Computed values

* Ru-site W at the commensurate RuAl(110)/3C-SiC(111) heterointerface, Si-terminated on the SiC side, ground-state solute site, one solute per 1.64 nm² of interface, lattice-matched at 13:20 surface cells with a 16.1° twist, SiC strained by 0.8% and -1.3%: r²SCAN (remark: an idealized interface, with no sites tried inside the SiC; the host has moments that may be an artifact) solute-to-nearest-C distance for the W solute 2.40 Å, solute-to-nearest-Si distance for the W solute 2.60 Å, solute-to-nearest-Al distance for the W solute 2.64 Å, solute-to-nearest-Ru distance for the W solute 2.66 Å, Bader charge of the W solute -0.47 e, atomic magnetic moment of the W solute, Hirshfeld partitioning 0.01 μB